monoclinic Sr4As2O [P2_1/m, #11] by r2SCAN+rVV10 shifted to the HSE06 gap -> nb(589 nm) 3.04, refractive index at 589 nm at 5° to the c axis 3.06, RI at 589 nm (almost normal to the bc plane) 3.38
FeP2TeO8 [P-1] by r2SCAN+U shifted to the HSE06 gap -> 589 nm refractive index along an indicatrix axis inclined at 40° to b 1.73, 589 nm refractive index along an indicatrix axis inclined at 50° to b 1.84, refractive index at 589 nm at 32° to the c axis 1.85
rhombohedral Li2DyIO6 [R-3, #148] by r2SCAN shifted to the HSE06 gap -> no(589 nm) 1.83, c-axis refractive index at 589 nm 1.86
RbPaO2S [P4mm] by r2SCAN shifted to the HSE06 gap -> no(589 nm) 2.12, c-axis refractive index at 589 nm 2.47
triclinic C24H20O10S2 [P-1, #2] by r2SCAN+rVV10 shifted to the HSE06 gap -> 589 nm refractive index along an indicatrix axis inclined at 47° to b 1.64, refractive index at 589 nm for light polarized at 39° to a 2.06, refractive index at 589 nm for light polarized at 51° to a 2.19
monoclinic KPb2P5O15 [Pc, #7] by r2SCAN shifted to the HSE06 gap -> RI at 589 nm (along a) 1.72, nb(589 nm) 1.73, refractive index n for 589 nm light polarised normal to (001) 1.73
hexagonal Rb2ThSi3O9 [P6_3/m, #176] by r2SCAN shifted to the HSE06 gap -> no(589 nm) 1.62, c-axis refractive index at 589 nm 1.64
monoclinic Bi2ZnSnO6 [P2_1/c, #14] by r2SCAN shifted to the HSE06 gap + SOC -> nb(589 nm) 2.51, c-axis refractive index at 589 nm 2.56, refractive index n at 589 nm for polarisation normal to (100) 2.57